Calculated properties

With r2SCAN+rVV10, we obtain for Cu(111) with Ru in a quarter of its top layer (remark: the slab's magnetism may be an artefact; the added element's arrangement is assumed) a work function Φ of 4.98 eV.
With DFT-r2SCAN, we obtain for the lutetium vacancy (V(Lu)) in Al3Lu (Pm-3m) a ΔV_rel, 216-site supercell of -8.8 Å³ and a shortest vacancy–Al distance of 2.85 angstrom.
Calculations on an iron interstitial defect (Fe(i)) in 4H-SiC (4H polytype, charge -1, spin 1/2, about C1 symmetry, nucleus: Si with 4 C at 1.88 to 2.03 Å and 1 Fe at 2.19 Å, 2.19 Å from the atom with the most spin) with DFT-HSE06 (remark: the isotropic part lacks core polarization) yield a ²⁹Si isotropic hyperfine coupling constant of 12.1 MHz and an anisotropic ²⁹Si hyperfine constant b (A∥ = a + 2b) of -4.29 MHz.
Calculations on the gas-phase reaction NbI4 → NbI3 + I with rev-vdW-DF2//PBE0-D3(BJ) (remark: not checked against measurements) yield a ΔrH(298 K) of 293.6 kJ mol⁻¹.
Calculations on dissolved Pd in RuAl (Pm-3m) (rich limits set by the pure elements or spontaneous vacancies, ignoring other compounds) with optB86b-vdW on r2SCAN geometries (remark: the same calculation in r2SCAN missed its lab check; this route is in doubt) yield an equilibrium activation energy Q for diffusion via Al vacancies in the Ru-rich limit, measured from its lowest-energy site of 7.10 eV and an equilibrium Ea for Al-vacancy-assisted diffusion from the ground-state site, Al-rich of 10.87 eV.
Calculations on Sn on an Al site at the Σ5 (310)[001] symmetric tilt grain boundary of θ-phase CuAl2 (most favorable segregation site, 1 solute per 0.91 nm²) with DFT-r2SCAN yield a nearest Al neighbour distance from the Sn solute of 2.78 angstrom, a nearest Cu neighbour distance from the Sn solute of 2.89 angstrom, a Bader partial charge of the Sn impurity atom of -0.42 e and a Sn solute Voronoi volume of 18.6 Å³.
With scalar-relativistic MP2, we obtain for a free pair of neutral chromium and lanthanum atoms (ΔE = E_pair − ΣE_atom, lowest electronic state identified) (remark: not checked against measurements) a two-body interaction energy at 0.9 Å separation of 236.5 eV, a two-body interaction energy at 1 Å separation of 142.8 eV, a two-body interaction energy at 1.1 Å separation of 88.08 eV, a two-body interaction energy at 1.2 Å separation of 54.47 eV, a two-body interaction energy at 1.8 Å separation of 1.520 eV and a two-body interaction energy at 2 Å separation of 0.703 eV.
Calculations on an O vacancy in amorphous In-Ga-Zn oxide (In:Ga:Zn = 4:1:1) (174-atom sample no. 6, Fermi level at the conduction band minimum, against ½O2) with DD-PBE0 (remark: a learned potential made the glass; not checked against measurements) yield a ΔEf of the most stable configuration among the sites, q = +2 of 2.26 eV and a ΔEf of the most stable configuration among the sites, q = 0 of 2.19 eV.
With HISS + one-dimensional multiphonon theory with HSE06 coupling, we obtain for interstitial H in C (Fd-3m) (net spin 1 μB at charge 0 and 0 μB at charge -1) (remark: other routes probably dominate; such values missed their lab check badly, and real capture can be far faster) a σn(T = 300 K) for direct multiphonon capture of an electron at a defect of charge 0 of 9.3e-23 cm².
With DFT-r2SCAN, we obtain for an O atom (bonded to 3 In and 1 Zn; 2.58 Å from the defect) at interstitial H (charge -1; as a hydroxyl; nearest metals Zn at 2.4 Å, Zn at 2.5 Å, In at 2.5 Å, In at 2.9 Å and In at 3.3 Å) in amorphous phase of In-Ga-Zn-O with 5:1:3 cation stoichiometry (remark: not checked against measurements; a learned potential made the glass; it may ionize in a larger cell; metals trap two of the electrons, and in HSE06 such forms are almost never as stable as charge +1; includes a lasting rearrangement of the glass; without the cell's charged background, about 0.2 eV higher per unit of positive charge; with the core hole its sign may differ) an initial-state O 1s core-level binding energy shift relative to the O average in the defect-free film of -0.10 eV and an initial-state contribution to the O 1s binding energy shift, referenced to the same atom with no defect present of 0.11 eV.
Calculations on the mean line of the regular Ga atoms inside the GaN in a stack of Si3N4/GaN (polar faces) with PBEsol on HSE06 geometries (remark: one small model of the interface) yield a std. dev. over atoms of the initial-state Ga 2p BE shift of 0.06 eV.
Calculations on the reaction O-H* + Hf(NO3)4 → O-Hf(NO3)3* + HNO3 on amorphous Ta2O5 with 4.7 OH per nm² (1.27 nm² cell) with ωB97M-V//r2SCAN+rVV10 (remark: r2SCAN+rVV10 missed its lab check on barriers; one patch of a glass that a learned potential made; the saddle may be that of another motion; the slab has a lower form) yield an activation barrier from the adsorbed state of 1.43 eV and a ΔETS (vs. separated reactants) of -1.18 eV.
Calculations on perovskite CaTiO3 with 2 Y substituting for Ti and 1 O vacancy per 8 formula units (lowest-energy config. found, stress = 0, SG P1, pseudocubic a ≤ b ≤ c, single domain, 0 K, const. strain) with r2SCAN+rVV10 with PBEsol's Born charges and ε∞ (remark: this method missed its lab check; the cell is polar, so this may be a frozen ferroelectric's response; r2SCAN+rVV10 overestimates undoped CaTiO3's permittivity) yield a mean static dielectric constant ε0 of 32.0, an εa(0) of 44.8, a static permittivity εb of 29.4 and a static permittivity parallel to the c axis of 21.9.
Calculations on isolated Mn atom on defective free-standing ML 1T-PtS2 (one V_S, upper S sublayer) (transition state for permeation through the layer) with r2SCAN+rVV10 yield an energy required to deform the sheet of 4.40 eV.
With transition-state theory on optB88-vdW//r2SCAN+rVV10, we obtain for the reaction [C5H7O2]* + HfCl4 → Cl* + [C5H7O2]HfCl3* at a full inhibitor layer of acetylacetone (enol) (bound by Hacac + OH* → C5H7O2* + H2O; 3.3 per nm²) on amorphous HfO2 with 6.7 OH/nm² (at a gas pressure of 10 Pa, in a 1.19 nm² simulation cell) (remark: not checked against measurements; from a constrained structure, not a true saddle; in the adsorbed product the ligand only bridges to the surface; one patch of a glass that a learned potential made; the top may be a constrained point on the way into the layer; with estimated vibrations) a log10 of the back-reaction rate constant in s⁻¹ at 250 °C of 0.6.
Calculations on an O atom (bonded to 2 Al at 1.82 to 1.84 Å and 1 Zr at 2.12 Å; 0.6 Å into the amorphous ZrO2 from the interface) in a stack of amorphous ZrO2 on amorphous Al2O3 with HSE06 ΔSCF (remark: atoms' shifts narrowly missed their lab check; one small model of the interface) yield an O 1s XPS peak shift towards higher binding energy from the average position inside the amorphous ZrO2 of 0.29 eV.